Simulation summary

wurtzite GaN, As at the N position (AsN), charge +1, spin 1/2, about C1 symmetry, nucleus: Ga with 3 N at 1.92 to 1.93 Å and 1 As at 2.28 Å, 2.28 Å from the atom with the most spin by DD-PBE0 on HSE06 geometries → CQ(⁶⁹Ga) 15.5 MHz, site spin magnetisation (Voronoi-cell integration) 0.005 electrons